crystal & symmetry & theory & bulk modulus K [GPa] \\
\hline
Ba3SrPt2I2 & Pm & PET-MAD-S 1.6 (machine-learned potential) & 29 \\